Calculated properties

When the asymmetric 83° grain boundary (0 1 -3)/(-5 6 7) in D022 Al3Ti is calculated with RPBE (remark: not checked against measurements), the specific grain boundary energy is 1.21 J/m². We ran PBE0-D3(BJ) on r²SCAN+rVV10 geometries on the reaction Si-O + HF → Si-F + H-O of one molecule with one Si-O bond in vitreous Si4O5N2 (lowest found in a search over such bonds) (remark: barely checked against measurements; a learned potential made the glass; probably about 0.2 eV too low, to judge by coupled cluster on molecules) and found that its TS energy (relative to the isolated molecule and bare glass) is 0.25 eV. When SiCl2(CH3)2 adsorbed on the Ru(0001) surface is calculated with detailed balance with unit sticking on optB88-vdW//rev-vdW-DF2 (remark: the same calculation in rev-vdW-DF2 missed its lab check on binding energies), the log10 k_des (s⁻¹) at 200 °C is 8.8, the log10 k_des (s⁻¹) at 300 °C is 10.0 and the log10 k_des (s⁻¹) at 400 °C is 10.9. When an O atom (bonded to 1 In, 2 Ga and 1 Zn at 1.83 to 2.46 Å) in a-InGaZnO4 (low density, 5.53 g/cc) (defect-free, quenched sample 6) is calculated with HSE06 on r²SCAN geometries (remark: such values missed their lab check; a learned potential made the glass), the ¹⁷O quadrupole coupling constant (C_Q) is 4.63 MHz. When a surface Ta atom (bonded to 5 N, and to C of the adsorbate; 0.3 Å below the adsorbate-free surface's top heavy atom; one of 2 alike) beside intact adsorbed Mo(CO)6 on bare, distorted (100) surface of cubic TaN (coverage 0.65 per nm²) is calculated with r²SCAN on r²SCAN+rVV10 geometries (remark: the thin slab distorts; the surface is metastable, as it has a lower form), the Ta Bader charge (ground state) is 1.90 e and the atoms-in-molecules (AIM) charge on Ta with the core vacancy present and its charge counted is 1.41 e. We ran HSE06 on r²SCAN+rVV10 geometries on 2H-MoS2 (P63/mmc) with Ta on 12.5% of the Mo sites (2.3×10²¹ cm⁻³) (bulk layered crystal, periodic array of neutral dopants, at the undoped r2SCAN+rVV10 lattice, no spin-orbit coupling) (remark: this method missed its lab check; the band is ill-defined at some k-points) and found that its hole optical mass is 0.826 m0 and its bare plasma frequency ω_p is 1.96 eV. We ran r2SCAN on the 13 non-hydroxyl O atoms (those within 4 Å of the defect) at interstitial H (charge +1; as a hydroxyl; nearest metals Zn at 2.2 Å, Zn at 2.3 Å, In at 2.7 Å, In at 2.7 Å and In at 2.8 Å) in amorphous In-Ga-Zn oxide (In:Ga:Zn = 4:1:1) (remark: not checked against measurements; a learned potential made the glass; includes a lasting rearrangement of the glass; without the cell's charged background, about 0.2 eV higher per unit of positive charge) and found that its site-averaged initial-state O 1s CLBE shift relative to the same sites without the defect is 0.11 eV. When w-Al0.67Sc0.33N with Mg at 6.25% of the metal sites and charge-balancing vacancies at 2.08% of the N sites (stress-free, one quasi-random Al29Sc16Mg3N47 cell) is calculated with r²SCAN+rVV10, the effective coordination number of aluminum is 3.9, the average bond distance of Al to its bonded neighbors is 1.905 Å, the effective coordination number of scandium is 3.9, the average bond distance of Sc to its bonded neighbors is 2.075 Å, the effective coordination number of magnesium is 3.6 and the average bond distance of Mg to its bonded neighbors is 2.038 Å.